Calculated properties

trigonal GaIn2S3Se [P3m1, trigonal], Sb dopant on an In site (6-fold site), on 1 of 8 sublattice sites by DFT (LDA) -> substitution energy 1.3 eV
monoclinic S4Se2Zr3 [C2/m, monoclinic], two-dimensional crystal, 2 layers thick by PBE+D3(BJ) -> directional harmonic mean hole mass ⟨1/mh*⟩⁻¹ 0.219 m₀
monoclinic ordered Hf0.5Zr0.5O2(010) surface [P21/m, monoclinic], t_film = 3.6 Å by DFT-PBEsol -> surface energy σ 1.0 J m-2
monoclinic Se4SnZr [P2/m, monoclinic], two-dimensional crystal, 2 layers thick by PBE+D3(BJ) -> D(E) averaged from about 0.2 eV below to about 0.2 eV above EF 0.224 states/eV per atom
orthorhombic AlNbO4 (aluminum orthoniobate) [Pnc2, orthorhombic], Zn dopant on an Al site, on 1 of 4 sublattice sites by PBE+rVV10L+U -> calculated largest gap near EF 2.969 eV, calculated energy separation between the highest filled and lowest empty states 0.159 eV
bixbyite In2O3 [Ia-3] by HSE06@PBE -> calculated largest gap near EF 2.502 eV, calculated energy separation between the highest filled and lowest empty states 2.502 eV [lab value: optical gap 3.75 eV (undoped)]
2H-tungsten(IV) selenide [P63/mmc, hexagonal], Sb dopant on a W site, on 1 of 8 sublattice sites by MACE-MPA-0+D3(BJ) (machine-learned potential) -> substitution energy 3.1 eV
Ga3AsSb2 [P3m1], N substituting for As, 1 in 4 by DFT-PBE -> substitution energy 2.0 eV
ZrHf3O8 [Cmmm], (010) surface, 10.4 Å film by DFT-PBE -> surface energy σ 1.1 J m-2
brookite titanium(IV) oxide(010) surface, t_film = 9.3 Å by DFT-PBE -> nearest-neighbor distance averaged over all atoms 1.848 Å, slab thickness between the outermost nuclei 8.888 Å, closest atom–atom distance 1.790 Å
monoclinic HfSSe [Cm, monoclinic], neutral Se vacancy (site 3 of 3), 27 atoms per supercell by PBE+D3(BJ) -> calculated largest gap near EF 0.902 eV, calculated energy separation between the highest filled and lowest empty states 0.000 eV
BiSbSe3 [Cm], sheet, 1 layer by optB88-vdW -> calculated direct band gap 0.906 eV
monoclinic ordered Sc0.75In0.25N(010) surface [C2/m, monoclinic], t_film = 4.8 Å by DFT-PBEsol -> nearest-neighbor distance averaged over all atoms 2.176 Å, slab thickness between the outermost nuclei 3.281 Å, closest atom–atom distance 2.076 Å
rhombohedral ZrNCl (zirconium chloronitride) [R-3m, rhombohedral], two-dimensional crystal, 1-layer by DFT-r2SCAN -> conduction-band effective mass 0.54 m₀
half-Heusler yttrium platinum antimonide(110) surface, t_film = 9.2 Å by DFT-PBEsol -> surface energy σ 1.3 J m-2
trigonal Cl6CoCs2Ni [P-3m1, trigonal], neutral Cs self-interstitial, 30 atoms per supercell by DFT-PBE -> maximum atomic displacement in the host lattice 1.132 Å